DFT results

At the HSE12s level, PdNi2AgSn2 (space group #65) (+1.6% biaxial strain in the (100) plane) shows a density of states within about 0.2 eV of the Fermi level of 0.377 states/eV per atom, an energy relative to the unstrained cell of 3.670 meV/atom and a mean in-plane stress, positive in tension of 1.020 GPa.
At the LDA (VWN) level, Mo2WAl (space group #123) (on the lattice of Ti2WAl) shows a density of states within about 0.2 eV of the Fermi level of 1.290 states/eV per atom and a mean Fermi velocity of 2.575 10⁵ m/s.
According to r²SCAN, Ca3PtAl3Sn2 (space group #189) (remark: doubtful: the average over energy may be far from the value at the Fermi level itself, and can even change the other way) has a density of states within about 0.2 eV of the Fermi level of 0.353 states/eV per atom.
According to LAK, TiW5 (space group P-3m1) has a density of states within about 0.2 eV of the Fermi level of 0.642 states/eV per atom.
In experiments on unstrained MnCo2Sn (L2_1, Fm-3m), the ordered moment is 4 μB (for Mn). At the LDA level, MnCo2Sn (space group #225) (+3% biaxial strain in the (001) plane, other dimensions held) shows a density of states within about 0.2 eV of the Fermi level of 0.358 states/eV per atom, a mean Fermi velocity of 4.956 10⁵ m/s, a spin polarisation near the Fermi level of 73.94 %, a largest spin moment on one atom of 3.062 μB, an energy relative to the unstrained cell of 29.15 meV/atom and a mean in-plane stress, positive in tension of 11.77 GPa.
At the SCAN level, In4NP2Sb (space group P3m1) shows a density of states within about 0.2 eV of the Fermi level of 0.102 states/eV per atom.
According to GGA-PBEsol, HfNiBi (space group #216) (+3% biaxial strain in the (110) plane, other dimensions held) has a density of states within about 0.2 eV of the Fermi level of 0.629 states/eV per atom, a mean Fermi velocity of 4.499 10⁵ m/s, an energy relative to the unstrained cell of 26.21 meV/atom and a mean in-plane stress, positive in tension of 6.536 GPa.
At the PBEsol+SOC level, TaAgCu2 (space group #139) (on the lattice of TaRuCu2) shows a density of states within about 0.2 eV of the Fermi level of 0.891 states/eV per atom and a mean Fermi velocity of 2.759 10⁵ m/s.
According to LDA, FeRu3 (space group #12) (remark: not the ground state) has a density of states within about 0.2 eV of the Fermi level of 1.320 states/eV per atom, a mean Fermi velocity of 3.782 10⁵ m/s, a spin polarisation near the Fermi level of -11.53 % and a largest spin moment on one atom of 1.688 μB.
According to PBEsol+SOC, MnFe3 (space group #194) has a density of states within about 0.2 eV of the Fermi level of 1.187 states/eV per atom, a largest spin moment on one atom of 3.393 μB and a largest orbital moment on one atom, in size of 0.060 μB.
At the HSE level, Ti2InGa (space group P4/mmm) (on the lattice of Ti2InAl) shows a density of states within about 0.2 eV of the Fermi level of 0.499 states/eV per atom and a mean Fermi velocity of 4.321 10⁵ m/s.
At the r²SCAN level, PtPd3 (space group #65) shows a density of states within about 0.2 eV of the Fermi level of 1.902 states/eV per atom, a mean Fermi velocity of 2.717 10⁵ m/s, a Drude plasma energy (mean over directions) of 6.950 eV and a resistivity times mean free path, ρλ (mean over directions) of 4.910 10⁻¹⁶ Ω m².
According to SOGGA, Hf3TaO (space group #221) has a density of states within about 0.2 eV of the Fermi level of 0.511 states/eV per atom.
At the vdW-DF-cx level, V3Ag4 (space group #191) shows a density of states within about 0.2 eV of the Fermi level of 0.693 states/eV per atom.
According to PBEsol+D3(BJ), Tl3H2F (space group #71) (at 1.5 GPa) has a density of states within about 0.2 eV of the Fermi level of 0.160 states/eV per atom.
At the LDA+U+SOC level, LuMo5 (space group #123) shows a density of states within about 0.2 eV of the Fermi level of 0.747 states/eV per atom.